A free-standing 1.56 nm diameter [0001] nanowire of MoP (P-6m2) (42 atoms per repeat, as Mo21P21, 300 K, current along the wire) was studied in PBEsol on rescaled r2SCAN geometries (remark: not checked against measurements; functionals differ widely on its moments; its moments gain little, and may vanish with more k-points; the k-mesh may miscount a channel), where its ballistic conductance (Fermi level shifted by -0.2 eV) equals 14.9 G₀, its ballistic conductance (Fermi level shifted by -0.1 eV) equals 15.6 G₀, its ballistic conductance (Fermi level shifted by +0.1 eV) equals 10.9 G₀ and its ballistic conductance (Fermi level shifted by +0.2 eV) equals 12.1 G₀.
Within PBEsol + non-self-consistent spin-orbit coupling on rescaled r2SCAN geometries, a suspended 0.87 nm diameter [10-10]-oriented nanowire of osmium (P63/mmc, hexagonal) (periodic cell of 20 atoms, current parallel to the wire, at 300 K) (remark: not checked against measurements; functionals differ widely on its moments) is found to have a ballistic conductance (Fermi level shifted by -0.2 eV) of 3.30 G₀, a ballistic conductance (Fermi level shifted by -0.1 eV) of 4.56 G₀, a ballistic conductance (Fermi level shifted by +0.1 eV) of 4.99 G₀ and a ballistic conductance (Fermi level shifted by +0.2 eV) of 4.94 G₀.
A suspended 0.82 nm diameter [100]-oriented nanowire of rhodium aluminide (Pm-3m, cubic) (12 atoms per unit cell, composition Al6Rh6, T = 300 K, transport along the wire axis) was studied in r²SCAN (remark: not checked against measurements), where its ballistic conductance equals 6.23 G₀, its ballistic conductance per cross-sectional area equals 0.908 ×10¹⁵ S/m², its ratio to the bulk's ballistic conductance per area equals 1.94 and its ratio to the bulk's conductivity (at the same constant relaxation time) equals 1.54.
A suspended 0.56 nm diameter [111]-oriented nanowire of gold (Fm-3m, cubic) (periodic cell of 10 atoms, current parallel to the wire, at 300 K) was studied in r²SCAN (remark: not checked against measurements; partly reconstructed from the ideal cut), where its ballistic conductance equals 3.00 G₀, its ballistic conductance per cross-sectional area equals 0.945 ×10¹⁵ S/m², its ratio to the bulk's ballistic conductance per area equals 1.12 and its ratio to the bulk's conductivity (at the same constant relaxation time) equals 0.985.
A suspended 0.95 nm diameter [100]-oriented nanowire of ruthenium monoaluminide (Pm-3m, cubic) (16 atoms per unit cell, composition Al8Ru8, T = 300 K, transport along the wire axis) was studied in PBEsol on rescaled r2SCAN geometries (remark: not checked against measurements; functionals differ widely on its moments), where its ballistic conductance equals 12.9 G₀, its ballistic conductance per cross-sectional area equals 1.41 ×10¹⁵ S/m², its ratio to the bulk's ballistic conductance per area equals 1.10, its ratio to the bulk's conductivity (at the same constant relaxation time) equals 0.767 and its share of the ballistic conductance in the majority spin channel equals 46 %.
Within PBEsol on rescaled r2SCAN geometries, a suspended 1.16 nm diameter [110]-oriented nanowire of rhodium monosilicide (P213, cubic) (54 atoms per unit cell, composition Rh27Si27, T = 300 K, transport along the wire axis) (remark: not checked against measurements) is found to have a ballistic conductance (Fermi level shifted by -0.2 eV) of 1.88 G₀, a ballistic conductance (Fermi level shifted by -0.1 eV) of 2.47 G₀, a ballistic conductance (Fermi level shifted by +0.1 eV) of 2.56 G₀ and a ballistic conductance (Fermi level shifted by +0.2 eV) of 2.27 G₀.
Within r²SCAN, a suspended 1.66 nm diameter [100]-oriented nanowire of nickel disilicide (Fm-3m, cubic) (90 atoms per unit cell, composition Ni30Si60, T = 300 K, transport along the wire axis) (remark: not checked against measurements; the k-mesh may miscount a channel) is found to have a ballistic conductance (Fermi level shifted by -0.2 eV) of 9.13 G₀, a ballistic conductance (Fermi level shifted by -0.1 eV) of 10.7 G₀, a ballistic conductance (Fermi level shifted by +0.1 eV) of 10.2 G₀ and a ballistic conductance (Fermi level shifted by +0.2 eV) of 10.2 G₀.
A suspended 2.66 nm diameter [110]-oriented nanowire of aluminium (Fm-3m, cubic) (periodic cell of 99 atoms, current parallel to the wire, at 300 K) was studied in r²SCAN (remark: not checked against measurements; the k-mesh may miscount a channel), where its ballistic conductance equals 64.8 G₀, its ballistic conductance per cross-sectional area equals 0.902 ×10¹⁵ S/m², its ratio to the bulk's ballistic conductance per area equals 0.657 and its ratio to the bulk's conductivity (at the same constant relaxation time) equals 0.462.